First-principles data

crystal	case	theory	remark	magnitude of the electrostatic potential step across it [V]	thickness from atomic positions (z_max − z_min) [Å]
an SnS-type monolayer of SiTe	lowest form kept from a search in a 2×2 cell, on the polar form's lattice, space group Pmn21	r2SCAN+rVV10	not checked against measurements; only roughly relaxed, and may have returned to the polar or another known form	0.00	2.86